r2SCAN on r2SCAN+rVV10 geometries run on a free-standing (111) film of 5 cation layers cut from monoclinic (P21/c) ZrO2, with 3 HCl taken up on each face per 49 Å² cell (remark: not checked against measurements) finished: surface energy (mean of both faces, relative to the crystal and free HCl at 0 K) = 0.0 J m⁻², total energy referenced to the bulk monoclinic (P21/c) crystal and isolated HCl molecules at T = 0 K = 8.8 meV per cation, integral adsorption energy per HCl, starting from the uncovered film (negative for exothermic uptake) = -1.349 eV
r2SCAN+rVV10 run on B-doped rocksalt AlN with 12.5% of the cation sites substituted, cell and ions relaxed to zero stress, single Al42B6N48 SQS cell finished: V per cation = 16.54 Å3
HSE06 run on polar orthorhombic (Pca21) HfO2 with La on 3.12% of the cation sites, Gd on 3.12% of the cation sites and compensating vacancies on 1.56% of the O sites, stress-free, one quasi-random Hf30LaGdO63 cell (remark: not checked against measurements) finished: mean high-frequency relative permittivity = 4.39
r²SCAN run on amorphous In-Ga-Zn oxide (In:Ga:Zn = 1:3:6), O atom (bonded to 1 Ga and 3 Zn; 3.10 Å from the defect) at an O vacancy holding two H (charge 0; as two H on metals; the missing O was bonded to 1 Ga and 3 Zn; nearest metals Zn at 2.0 Å, Zn at 2.1 Å, Ga at 2.6 Å, Zn at 2.8 Å and Zn at 3.3 Å) (remark: such values missed their lab check; a learned potential made the glass) finished: ¹⁷O C_Q = 3.36 MHz, electric-field-gradient (EFG) asymmetry η = 0.85
RPBE ΔSCF on r2SCAN+rVV10 geometries run on clean (110) surface of tungsten, N atom (in C5H15N2Si; bonded to 2 C and Si, and to W of the surface) of reacted SiMe2(NMe2)2 (split into C5H15N2Si (on W) and CH3 (on W)), at a coverage of 0.88/nm² (remark: its lab check passed, but had no case like this; other products may be lower) finished: N 1s core-level binding energy relative to E_F (calibrated against one experimental peak) = 399.01 eV
r²SCAN run on zinc-blende boron nitride, Co substituting for B (CoB) finished: distance between Co and its nearest neighbor N in the 0 charge state = 1.76 Å, magnitude of the Co displacement from its lattice site for defect charge 0 = 0.01 Å, distance between Co and its nearest neighbor N in the -1 charge state = 1.81 Å, magnitude of the Co displacement from its lattice site for defect charge -1 = 0.00 Å
HISS run on self-trapped holes (peroxide, charge state +2) in amorphous In-Zn-O (In:Zn = 1:2), on atoms within a few Å of an O site at the top of the valence band, originally bonded to Zn at 1.92 Å, Zn at 1.94 Å, In at 2.09 Å, Zn at 2.10 Å (remark: a learned potential made the glass; not checked against measurements, and a related check on crystals missed; one site in one model) finished: trap depth E_c − E_t (+2/0) = 1.86 eV, trap level E_t − E_v (+2/0) = 1.04 eV
r²SCAN run on baddeleyite-type hafnium oxide, H–H complex (H(i)–H(i)), spin-polarized, total moment 0 μB at charge state 0 and 1 μB at charge state -1 (remark: one charge is never the lowest (negative U); one vibration describes it poorly; one charge would lose its carrier to a band; the host also self-traps holes; from an extrapolated curve; such barriers missed their lab check, and real ones can be far lower) finished: ΔE_b for hole capture, q = -1 (classical, from potential energy curves along the configuration coordinate) = 2.42 eV, E_b (Marcus), hole capture, q = -1 = 2.14 eV
harmonic transition-state theory on rev-vdW-DF2 run on the reaction CNC(CH2)NC* → CH2CNC* + CN* on Rh(111) (remark: this method missed its lab check on barriers) finished: log10 of the forward rate constant in s⁻¹ at 200 °C = -0.1, log10 of the forward rate constant in s⁻¹ at 300 °C = 2.1, log10 of the forward rate constant in s⁻¹ at 400 °C = 3.7, base-10 logarithm of the per-site reverse rate constant in s⁻¹ at 300 °C and unit coverages = 6.1
ωB97M-V//ωB97X-D3(BJ) run on gaseous PdMe2, name: dimethylpalladium finished: positive-ion energy change on relaxing from the neutral's geometry = -0.07 eV
r2SCAN+rVV10 run on antipolar orthorhombic (Pbca) ZrO2 with Y on 12.5% of the cation sites and Mo on 6.25% of the cation sites, stress-free, one quasi-random Zr26Y4Mo2O64 cell (remark: not checked against measurements) finished: calculated E_gap (counting any defect levels) = 2.2 eV
LDA on PBEsol geometries run on ScAl (Pm-3m), randomly placed Al atoms on Sc sites, 6.1 per 100 lattice sites, or 12% of the Sc sites (remark: many defects may have changed form on relaxing; a cell changed shape, which a film might not allow) finished: DOS at E_F = 0.55 states/(eV atom)
r²SCAN run on HfCuSi (Pnma), r2SCAN-optimized geometry with lattice parameters b < a < c finished: ballistic conductance per unit area across the (001) plane = 0.343 ×10¹⁵ S/m², ballistic conductance per unit area across the (100) plane = 0.481 ×10¹⁵ S/m², ballistic conductance per unit area across the (010) plane = 0.373 ×10¹⁵ S/m², ballistic conductance per unit area across the (110) plane = 0.397 ×10¹⁵ S/m², ballistic conductance per unit area across the (101) plane = 0.446 ×10¹⁵ S/m², ballistic conductance per unit area across the (011) plane = 0.371 ×10¹⁵ S/m²
harmonic transition-state theory on r2SCAN+rVV10//rev-vdW-DF2 run on CH3NCH(ads) → CH3N(ads) + CH(ads) on ZrSi2(021) (Si termination, axis order c < a < b) (remark: the same calculation in rev-vdW-DF2 missed its lab check on barriers) finished: log10 of the forward rate constant in s⁻¹ at 200 °C = 2.5, log10 of the forward rate constant in s⁻¹ at 300 °C = 4.3, log10 of the forward rate constant in s⁻¹ at 400 °C = 5.6, base-10 logarithm of the per-site reverse rate constant in s⁻¹ at 300 °C and unit coverages = -5.7
r2SCAN + dilute-defect thermodynamics with r2SCAN vibrations run on Re2Al (I4/mmm), Re on the Al site (ReAl) (remark: not checked against measurements) finished: log₁₀ of the thermal-equilibrium defect concentration per lattice site at 400 °C at exact stoichiometry = -10.0, base-10 logarithm of the equilibrium number of defects per lattice site at 400 °C in off-stoichiometric material with 0.2 at.% excess aluminum = -17.2, base-10 logarithm of the equilibrium number of defects per lattice site at 400 °C in off-stoichiometric material with 0.2 at.% excess rhenium = -2.7
HSE06 (relaxed in HSE06) run on interstitial hydrogen in amorphous indium gallium zinc oxide (In:Ga:Zn = 1:4:1), 174-atom supercell, sample 3, E_F at the CBM, referenced to ½H2 (remark: a learned potential made the glass; not checked against measurements) finished: E_form (q = +1, most stable site) = -0.36 eV, lowest formation energy over sites at charge -1, considering only hydride configurations at -1 = 0.11 eV
PBE0-D3(BJ)//ωB97X-D3(BJ) run on dissociative electron capture by gaseous Ir(CO)(N2) to form the Ir(N2)⁻ anion and neutral CO (remark: not checked against measurements; a ground state's spin is unsure) finished: minimum energy thermochemically required for the reaction at 0 K = 1.83 eV
HSE06 run on interstitial H near the interface of Si3N4 on the polar faces of GaN, 0.0 Å into the amorphous Si3N4 from interface 2, the N face, (000-1), of GaN against Si3N4, bonded to 1 N at charge +1, bonded to 1 N at charge -1 (remark: one site in one model; the H stays a proton, with its electrons on the stack's own atoms; this method missed its lab check) finished: isotropic part of the 29Si hyperfine tensor at the atom with the largest spin, charge state 0 = -1052.7 MHz
PBE0-D3(BJ)//ωB97X-D3(BJ) run on gaseous MoF2(NH2), name: amidodifluoromolybdenum (remark: not checked against measurements) finished: ionization energy without geometry relaxation = 8.89 eV, ionization energy (adiabatic) = 8.38 eV, E(neutral) − E(anion) with both at the neutral equilibrium geometry = 0.57 eV
DD-r2SCAN run on zinc-blende GaP (F-43m), Ti on Ga's site, in its lowest form at each charge (remark: not checked against measurements) finished: trap level E_t − E_v (+1/0) = 0.67 eV, rate of change with pressure of E_T − E_V for the (+1/0) level = 2 meV/GPa, pressure derivative of the (+1/0) level depth below the conduction-band minimum = -20 meV/GPa [measured: GaP (F-43m): defect level above the valence band 1 eV (for Ti, donor)]
r2SCAN+rVV10 run on bare Ru(0001), reaction [C6H15O3Si]* + Hf(NMe2)4 → NMe2* + [C6H15O3Si]Hf(NMe2)3* (Hf(NMe2)4 = tetrakis(dimethylamido)hafnium) at a full inhibitor layer of trimethoxy(propyl)silane (bound by Si(nPr)(OMe)3 → SiC6H15O3* + ½ H2; 1.9 per nm²), 1.57 nm² cell (remark: not checked against measurements; an unconfirmed saddle) finished: transition-state energy relative to the separated reactants = 1.06 eV, activation barrier from the adsorbed state = 1.84 eV
ωB97M-V//r2SCAN+rVV10 run on a-InGaZnO4 surface, no adsorbates, etch step (*Cl)(*O)2ZnCl → the surface without it + ZnCl2(g) (ZnCl2 leaving; once the site has reacted with 2 HCl), in-plane supercell area: 1.16 nm2 (remark: not checked against measurements; one patch of a glass that a learned potential made; other bonds change too; the products lie above the transition state; the saddle covers only part of the step) finished: maximum energy climb along the path through desorption, from any state to a later one = 2.23 eV
r2SCAN on HSE06 geometries run on 4H-silicon carbide, In substituting for Si (InSi), 4H host, 0 charge state, spin-1/2 center at the silicon h site, symmetry close to C1 finished: net spin magnetization summed over all C sites = 0.93 electrons, net spin magnetization summed over all In sites = 0.04 electrons, net spin magnetization summed over all Si sites = 0.03 electrons
ωB97M-V/SMD//B3LYP-D4 with no outer waters run on aqueous [Hg(OH)(H2O)2]⁺, distorted T-shaped, singlet finished: IAO net charge q(Hg) = 1.40 e, IAO charge on the hydroxide ligand = -0.61 e, mean IAO partial charge on the H₂O ligands = 0.11 e, IAO charge on the most positive H = 0.462 e
r²SCAN run on amorphous In-Ga-Zn oxide (In:Ga:Zn = 2:2:1), O atom (bonded to 2 In and 1 Ga; 3.90 Å from the defect) at interstitial H (charge -1; as H on metal; nearest metals Ga at 1.6 Å, In at 1.9 Å, Ga at 2.7 Å, Zn at 3.1 Å and Ga at 3.2 Å) (remark: such values missed their lab check; a learned potential made the glass; usually not the lowest form at this charge) finished: ¹⁷O C_Q = 3.74 MHz, electric-field-gradient (EFG) asymmetry η = 0.81
RPBE//rev-vdW-DF2 run on the reaction SiH3OCH3* → SiH2OCH3* + H* on Si-terminated TaSi2(10-12) (remark: not checked against measurements; the surface itself rearranges) finished: reaction energy for separately adsorbed reactants and products = -0.45 eV
HSE06 ΔSCF on r2SCAN+rVV10 geometries run on clean (100) surface of germanium with p(2×2) ordering of buckled dimers, N atom (in F2N; bonded to 2 F, and to Ge of the surface) of reacted NF3 (split into F2N (on Ge) and F (on Ge)), at a coverage of 0.78/nm² (remark: other products may be lower; less sure, as electrons probably drifted into a level that the hole pulls down) finished: N 1s BE (vs. E_vac of the adsorbate-free surface, one-point calibration to experiment) = 406.44 eV
rev-vdW-DF2//r2SCAN+rVV10 run on amorphous Al2O3 with 7.2 OH per 100 Å² of surface, reaction butanal → butanal* (bound by its C and its O), 1.11 nm² periodic slab model (remark: r2SCAN+rVV10 missed its lab check on barriers; one patch of a glass that a learned potential made; the slab has a lower form) finished: transition-state energy relative to the separated reactants = -0.52 eV
harmonic transition-state theory on r2SCAN+rVV10//rev-vdW-DF2 run on reaction NH3* + O* → NH2* + OH* on Si-terminated NbSi2(10-12) (remark: the same calculation in rev-vdW-DF2 missed its lab check on barriers; the surface itself rearranges; the barrier may be too low, as DFT didn't follow the whole path) finished: log10 k_fwd (s⁻¹ per site, unit coverages) at 200 °C = 7.5, log10 k_fwd (s⁻¹ per site, unit coverages) at 300 °C = 8.3, log10 k_fwd (s⁻¹ per site, unit coverages) at 400 °C = 8.9
HSE06 on r2SCAN geometries run on amorphous 1:1:4 indium-gallium-zinc oxide, In atom (bonded to 6 O; 3.90 Å from the defect) at an O vacancy holding one H (charge +1; as H on metal; the missing O was bonded to 1 In and 2 Zn; nearest metals Zn at 1.8 Å, In at 2.0 Å, Zn at 3.0 Å, Zn at 3.1 Å and Ga at 3.1 Å) (remark: such values missed their lab check, which had only other elements; a learned potential made the glass) finished: quadrupole coupling constant C_Q of ¹¹⁵In = 144 MHz
HSE06 + Boltzmann transport with a constant relaxation time run on BaTiSe3 (P63/mmc), r2SCAN structure (remark: the same calculation in r2SCAN missed its lab check on Hall coefficients for a constant mean free path; without dispersion, so weakly bound layers or chains may lie too far apart; its Fermi surface is small, so slight doping could change this greatly; this method found a gap on its coarse mesh, which may be false; so anisotropic that a polycrystal's value can lie far from the mean) finished: initial slope dρ_H/dB of the ordinary Hall resistivity for B ∥ a at 295 K (negative if electron-like) = -134 ×10⁻¹⁰ m³/C, low-field ordinary R_H (295 K, H ∥ c) = 74.5 ×10⁻¹⁰ m³/C, 295 K ordinary Hall coeff. (low field, avg. over directions, − for electrons, + for holes) = -64.3 ×10⁻¹⁰ m³/C
r2SCAN-D4/SMD//B3LYP-D4 run on aqueous-phase hydrolysis of the Si-C linkage by H3O⁺ in the SiF3-CH3 cluster representing a low-κ organosilicate dielectric, explicit solvation by 4 further H2O, 1 mol dm⁻³ etchant, by an associative mechanism (remark: this method missed its lab check; the change with temperature is unreliable; probably too high, as the hydronium must stay beside the bond) finished: log10 of the pseudo-first-order Eyring rate constant per bond in s⁻¹ at 80 °C and 1 mol/L etchant = -11.2, log10 of the pseudo-first-order Eyring rate constant per bond in s⁻¹ at 160 °C and 1 mol/L etchant = -8.6